First-principles data

Calculations on In3ZnAsSe4 (P1, #1) with HSE06 hybrid DFT yield a volume of 28.3 A^3/atom. With MACE-MPA-0 (machine-learned potential), we obtain for CuMg2Ba (R3m, #160) a volume of 29.9 A^3/atom. With DFT (PBEsol), we obtain for Sn2Cd4SeTe5 (P3m1, #156) a volume of 27.4 A^3/atom. Calculations on KBC (P63/mmc, #194) with DFT (PBEsol) yield a volume of 11.3 A^3/atom.